bare Co(0001) slab, surface Co atom (bonded to 9 Co, and to N of the adsorbate; 0.2 Å above the adsorbate-free surface's top heavy atom) beside intact adsorbed N2, coverage 1.19 per nm² by RPBE ΔSCF on r2SCAN+rVV10 geometries (remark: its calibration, in a metal, may not carry over; about the mean of a spin-split line) -> Co 2p3/2 BE (vs. EF, one-point calibration to experiment) 778.33 eV